Computed values

Task: estimate the rev-vdW-DF2 result for NH$_{2}$ adsorbed on C-precovered Rh(111) with 4.0 C atoms per nm² (in-plane cell area 1.01 nm²).
Answer: net adsorbate charge (Bader partitioning of the electron density) -0.19 e, adsorption-induced work function change -0.49 eV and highest harmonic vibrational frequency of the adsorbate 3424 cm⁻¹

Q: What does rev-vdW-DF2 give for Ni(CH$_{2}$CHCH$_{2}$)/NiAl(110) with mixed Al/Ni termination?
A: The net adsorbate charge (Bader partitioning of the electron density) is -0.60 e, the work function change upon adsorption at one adsorbate per 0.94 nm² is -0.45 eV and the highest harmonic vibrational frequency of the adsorbate is 3113 cm⁻¹.

Q: What does r2SCAN+rVV10 give for Ru(EtCp)2 adsorbed on hydroxylated rutile SnO2(110), with 4.7 terminal OH and 4.7 bridging OH per nm² (molecular adsorption, coverage 0.78 nm⁻²) (remark: the gap nearly closes, so it's sensitive to the cell and method)?
A: The Bader net charge on the adsorbed molecule or its fragments is 0.12 e and the ΔE$_{vac}$ on adsorption is -0.48 eV.

Q: What does rev-vdW-DF2 give for Ni(iPr-dad) adsorbed on Ni-terminated δ-Ni2Si(100) (axes b < a < c) (iPr-dad: 1,4-diisopropyl-1,4-diazabutadiene)?
A: The net adsorbate charge (Bader partitioning of the electron density) is -0.33 e, the work function change upon adsorption at one adsorbate per 1.57 nm² is -0.91 eV and the highest harmonic vibrational frequency of the adsorbate is 3044 cm⁻¹.